Calculated properties

Crystal	Space group	System	Theory	Remark	Result
trigonal Al3Ni2	#164	He bound to the Al vacancy, most stable Al vacancy site, He with 5 Ni and 3 Al neighbors	PBEsol on rescaled r²SCAN geometries	not checked against measurements; a lower form may have been missed; includes the vacancy's move to another kind of site	interstitial He–vacancy binding energy without zero-point correction (positive = attractive) 0.05 eV; trapping energy of interstitial helium at the vacancy (positive if trapping is favourable, including r2SCAN zero-point energy) 0.09 eV
tetragonal Al3Ru2	#139	He bound to the Al vacancy, lowest-energy Al site, He coordinated by 9 Al and 5 Ru	r²SCAN	not checked against measurements	interstitial He–vacancy binding energy without zero-point correction (positive = attractive) 2.60 eV; ZPE-corrected binding energy of interstitial helium to the vacancy (positive for attraction) 2.61 eV